DFT results

Crystal; Case; Theory; Remark; Lu 4d core-level binding energy shift relative to substitutional Lu on the Hf site in charge state -1 [eV]; Lu 4d BE shift due to initial-state effects, relative to the Lu-on-Hf defect at q = -1 [eV]; Final-state contribution to the Lu 4d core-level shift relative to Lu on the Hf site in charge state -1 [eV]
baddeleyite-type HfO2; pair made of lutetium incorporated on the hafnium sublattice and tungsten incorporated on the hafnium sublattice, charge +1, atom: Lu with 7 O at 2.13 to 2.35 Å, part of the defect; r2SCAN ΔSCF; such values missed their lab check, which had only other elements; 0.58; 0.60; -0.02